First-principles data

At the transition-state theory on optB88-vdW//r2SCAN+rVV10 level, (cyclopentadienyl)tris(dimethylamido)hafnium adsorbed on a full inhibitor layer of trimethoxy(phenyl)silane (bound by SiPh(OMe)3 + H* → SiC8H11O2* + CH4O; 2.1 per nm²), less one molecule per cell, on amorphous SiO2 with 4.1 OH per nm² (1.45 nm² cell) (remark: not checked against measurements; one patch of a glass that a learned potential made; the reference layer relaxed to a lower form; the slab has a lower form; with estimated vibrations) shows an activation energy for molecular desorption from the Arrhenius equation at 250 °C of 1.35 eV, a log10 k_des (k_des in s⁻¹) for desorption of the intact molecule at 150 °C of 3.0, a log10 k_des (k_des in s⁻¹) for desorption of the intact molecule at 250 °C of 6.1 and a log10 k_des (k_des in s⁻¹) for desorption of the intact molecule at 350 °C of 8.2.